{"compound": "YPtAs (yttrium platinum arsenide)", "space_group": "P6_3/mmc", "system": "neutral As interstitial, calculated in a cell of 36 atoms", "method": "DFT (r2SCAN)", "largest shift of a host atom [Å]": 0.791}
{"compound": "CsNaPb2Br6 (cesium sodium lead bromide)", "space_group": "R3", "system": "neutral Na interstitial, calculated in a cell of 30 atoms", "method": "DFT (r2SCAN)", "largest shift of a host atom [Å]": 0.354}
{"compound": "Ba2FeTaO6 (barium iron tantalum oxide)", "space_group": "P4/mmm", "system": "neutral O interstitial, calculated in a cell of 30 atoms", "method": "DFT (r2SCAN)", "remark": "not the ground state", "largest shift of a host atom [Å]": 0.701}
{"compound": "Ba2MgAu4Si3", "space_group": "P-4m2", "system": "neutral N interstitial, 40-atom cell", "method": "DFT (r2SCAN)", "largest shift of a host atom [Å]": 0.636}
{"compound": "Ba2ZrTiO6", "space_group": "Fm-3m", "system": "neutral Li interstitial, 40-atom cell", "method": "DFT (r2SCAN)", "largest shift of a host atom [Å]": 0.312}
{"compound": "HfPt3S2Se6", "space_group": "Cm", "system": "neutral Hf interstitial, calculated in a cell of 24 atoms", "method": "r²SCAN+D3(BJ)", "largest shift of a host atom [Å]": 2.634}
{"compound": "Ti8C4O3", "space_group": "C2/m", "system": "neutral C interstitial, calculated in a cell of 30 atoms", "method": "DFT (r2SCAN)", "largest shift of a host atom [Å]": 2.948}
{"compound": "CaLa2Bi9", "space_group": "P4/mmm", "system": "neutral Bi interstitial, 24-atom cell", "method": "DFT (r2SCAN)", "largest shift of a host atom [Å]": 1.028}
{"compound": "Fr2LaAgBr6 (francium lanthanum silver bromide)", "space_group": "Fm-3m", "system": "neutral La interstitial, calculated in a cell of 40 atoms", "method": "DFT (r2SCAN)", "largest shift of a host atom [Å]": 0.807}
{"compound": "CsGeO6I", "space_group": "P312", "system": "neutral Li at an interstitial site, calculated in a cell of 27 atoms", "method": "hybrid DFT (HSE06)", "largest shift of a host atom [Å]": 0.154}
{"compound": "NaTi5Se8", "space_group": "C2/m", "system": "neutral Se interstitial, 28-atom cell", "method": "DFT (r2SCAN)", "largest shift of a host atom [Å]": 0.833}
{"compound": "ordered In0.25Ga0.75S", "space_group": "R3m", "system": "neutral S interstitial, calculated in a cell of 32 atoms", "method": "r²SCAN+D3(BJ)", "largest shift of a host atom [Å]": 0.867}
{"compound": "Ag5Pb2O6 (silver lead oxide)", "space_group": "P-31m", "system": "neutral B at an interstitial site, calculated in a cell of 26 atoms", "method": "DFT (r2SCAN)", "largest shift of a host atom [Å]": 1.145}
{"compound": "Cs2SrMnBr6 (cesium strontium manganese bromide)", "space_group": "P-3m1", "system": "neutral Mn interstitial, calculated in a cell of 30 atoms", "method": "DFT (r2SCAN)", "largest shift of a host atom [Å]": 1.186}
{"compound": "FePt4PdP", "space_group": "P4/mmm", "system": "neutral O interstitial, 28-atom cell", "method": "DFT (r2SCAN)", "remark": "not the ground state", "largest shift of a host atom [Å]": 0.488}
{"compound": "Y8Ge3PS4", "space_group": "R-3m", "system": "neutral P interstitial, 32-atom cell", "method": "DFT (r2SCAN)", "largest shift of a host atom [Å]": 0.452}
{"compound": "V2O5 (vanadium oxide)", "space_group": "Cc", "system": "neutral H at an interstitial site, calculated in a cell of 28 atoms", "method": "DFT (r2SCAN)", "largest shift of a host atom [Å]": 0.854}
{"compound": "NaO2Br", "space_group": "P21/c", "system": "neutral O interstitial, 32-atom cell", "method": "DFT (r2SCAN)", "largest shift of a host atom [Å]": 0.445}
{"compound": "Ti3C2As", "space_group": "P6_3/mmc", "system": "neutral As interstitial, calculated in a cell of 48 atoms", "method": "DFT (r2SCAN)", "largest shift of a host atom [Å]": 0.766}
{"compound": "LiYS2 (lithium yttrium sulfide)", "space_group": "I4_1/amd", "system": "neutral O at an interstitial site, calculated in a cell of 32 atoms", "method": "DFT (r2SCAN)", "largest shift of a host atom [Å]": 0.509}
{"compound": "intermetallic ZrPtNi4", "space_group": "F-43m", "system": "neutral N at an interstitial site, calculated in a cell of 24 atoms", "method": "DFT (r2SCAN)", "largest shift of a host atom [Å]": 0.248}
{"compound": "ZrPdAs (zirconium palladium arsenide)", "space_group": "P31m", "system": "neutral As interstitial, calculated in a cell of 27 atoms", "method": "DFT (r2SCAN)", "largest shift of a host atom [Å]": 1.239}
{"compound": "Y3PO3", "space_group": "P-1", "system": "neutral O interstitial, calculated in a cell of 28 atoms", "method": "DFT (r2SCAN)", "largest shift of a host atom [Å]": 0.694}
{"compound": "NaSr3RuO6 (sodium strontium ruthenium oxide)", "space_group": "R-3c", "system": "neutral Cu at an interstitial site, calculated in a cell of 44 atoms", "method": "DFT (r2SCAN)", "remark": "not the ground state", "largest shift of a host atom [Å]": 1.204}
{"compound": "CsMnCrF6 (cesium manganese chromium fluoride)", "space_group": "P312", "system": "neutral Cr interstitial, calculated in a cell of 27 atoms", "method": "DFT (r2SCAN)", "largest shift of a host atom [Å]": 1.470}
{"compound": "Y6GaAs2Se3", "space_group": "C2/m", "system": "neutral Ga interstitial, calculated in a cell of 36 atoms", "method": "DFT (r2SCAN)", "largest shift of a host atom [Å]": 0.501}
{"compound": "Hf3ZrRu4", "space_group": "Pmmm", "system": "neutral H interstitial, 32-atom cell", "method": "DFT (r2SCAN)", "largest shift of a host atom [Å]": 0.106}
{"compound": "intermetallic AuAg5Zn6", "space_group": "P-1", "system": "neutral Ag vacancy (site 1 of 3), calculated in a cell of 24 atoms", "method": "DFT (PBEsol)", "largest shift of a host atom [Å]": 0.364}
{"compound": "Be2Zn5S4Se3", "space_group": "R3m", "system": "neutral Zn interstitial, calculated in a cell of 56 atoms", "method": "DFT (r2SCAN)", "largest shift of a host atom [Å]": 0.213}
{"compound": "Nb2Pd9Sb (niobium palladium antimonide)", "space_group": "P4/mmm", "system": "neutral C at an interstitial site, calculated in a cell of 24 atoms", "method": "DFT (r2SCAN)", "largest shift of a host atom [Å]": 0.254}
{"compound": "KGeO6I", "space_group": "P312", "system": "neutral O interstitial, 27-atom cell", "method": "hybrid DFT (HSE06)", "largest shift of a host atom [Å]": 0.782}
{"compound": "LaZnAsN", "space_group": "P6_3mc", "system": "neutral N vacancy, calculated in a cell of 32 atoms", "method": "DFT (r2SCAN)", "largest shift of a host atom [Å]": 0.595}